Calculated properties

Crystal, Case, Theory, Remark, "d(O_ads–Ru_surf), shortest [Å]", O–O bond distance in the adsorbate [Å]
O3 adsorbed on O-precovered Ru(10-15) with 8.9 O atoms per nm², lateral cell area: 1.35 nm², rev-vdW-DF2, an adsorbed state may be short-lived; it may split as it lands; the search may have missed a lower arrangement of the layer, 1.97, 1.40